Al5Be20CoFe4 [I-4, No. 82]
functional: PBEsol
modulus of rigidity (G): 142.1 GPa
E: 328 GPa

GaGeLi2 [P-3m1, No. 164]
functional: PBEsol
modulus of rigidity (G): 21 GPa
E: 54 GPa

Cu7In6O14Ti [R-3, No. 148]
functional: r2SCAN
modulus of rigidity (G): 37 GPa
E: 101 GPa

CNb3Si [Cmcm, No. 63]
functional: r2SCAN
modulus of rigidity (G): 124 GPa
E: 316 GPa

Hf3O [R-3c, No. 167]
functional: r2SCAN
modulus of rigidity (G): 85 GPa
E: 217 GPa

Mn3Nb2Zn [P6_3/mmc, No. 194]
functional: r2SCAN
modulus of rigidity (G): 84 GPa
E: 201 GPa

N3PSi [Cc, No. 9]
functional: r2SCAN
modulus of rigidity (G): 117 GPa
E: 277 GPa

Be3O4Si [C222, No. 21]
functional: r2SCAN
modulus of rigidity (G): 112 GPa
E: 274 GPa

CrI2OV [P4_2/mmc, No. 131]
functional: r2SCAN
modulus of rigidity (G): 13 GPa
E: 34 GPa

C3Re2Ta2 [R-3m, No. 166]
functional: r2SCAN
modulus of rigidity (G): 90.6 GPa
E: 248 GPa

CuF2MnO4Te [Pna2_1, No. 33]
functional: r2SCAN+U
modulus of rigidity (G): 43 GPa
E: 113 GPa

SnTeS4 [P-3m1]
functional: r2SCAN+rVV10
modulus of rigidity (G): 20 GPa
E: 51 GPa

Li5Ni6O9 [P1, No. 1]
functional: r2SCAN+U
modulus of rigidity (G): 73 GPa
E: 189 GPa

B8Co2LiTa [Amm2, No. 38]
functional: r2SCAN
modulus of rigidity (G): 167 GPa
E: 408 GPa

Li2NbO3 [Immm, No. 71]
functional: r2SCAN
modulus of rigidity (G): 101 GPa
E: 247 GPa

LiN2P [P4_12_12, No. 92]
functional: r2SCAN
modulus of rigidity (G): 109 GPa
E: 260 GPa